Calculated properties

Task: estimate the r²SCAN ΔSCF on r²SCAN+rVV10 geometries result for a surface Al atom (bonded to 3 O, and to Cl of the adsorbate; 0.5 Å above the adsorbate-free surface's top heavy atom) beside reacted GeCl4 (split into Cl3Ge (on Al and O) and Cl (on Al)) on bare α-Al2O3(0001) (coverage 0.73 per nm²) (remark: its lab check passed, but had no case like this; its calibration, in a metal, may not carry over; other products may be lower).
Answer: BE(Al 2p3/2) relative to E_vac of the surface prior to adsorption (single-line experimental calibration) 77.85 eV